Task: estimate the ωB97M-V//r2SCAN+rVV10 result for the reaction O-Co(C5H5)* + H2O → O-Co(OH)* + CpH (co-reactant's ligand exchange; following O-H* + CoCp2 → O-Co(C5H5)* + CpH; the grafted Co is bonded to one O and one OH of the surface) on α-cristobalite SiO2(101) terminated by 4.9 non-geminal single silanol groups per nm² (1.63 nm² surface cell) (remark: r2SCAN+rVV10 missed its lab check on barriers; a spin crossing wasn't calculated; the reference surface isn't in its lowest form; the reference surface relaxed to a lower form).
Answer: transition-state energy relative to the separated reactants 0.54 eV and Ea,rev (from adsorbed products) 0.46 eV